Calculated properties

According to HSE03, an ultrathin sheet of molybdenum disulfide (in the MoSe2 lattice) has an E_vac − E_VBM of 6.05 eV. According to r²SCAN, tetragonal V2O2Se (space group I4/mmm, No. 139) has a density of electronic states g(E) within roughly 0.2 eV on either side of the Fermi level of 0.107 states/eV per atom, a DOS spin polarization near E_F of 99.89 % and a maximum atom-resolved spin moment of 1.952 Bohr magnetons. At the r²SCAN level, cubic SiSn (space group Fm-3m, No. 225) shows a cell volume per atom of 22.2 Å³/atom. At the AM05 level, orthorhombic HfTiV2O8 (space group Cmm2, No. 35) shows an enthalpy of formation of -2.94 eV per atom. According to PBE, CsRbPtCl6 (space group F-43m) (at 2 GPa) has a hole eff. mass (directional harmonic avg.) of 2.920 m_0. At the LAK level, rocksalt titanium carbide (remark: without LO-TO splitting) shows a highest-frequency Γ mode without LO–TO splitting of 548 cm-1. According to SCAN, W2SeTe3 (space group Pm) (remark: doubtful: it includes the strain energy of another functional's geometry) has an enthalpy of formation of -0.14 eV per atom. According to PET-MAD-S 1.6+D3(BJ) (machine-learned potential), trigonal Hf3S4Se2 (space group P-3m1, No. 164) (33% unlike-species pairs, P-3m1 ordering) has an elastic modulus C44 of 8.32 GPa.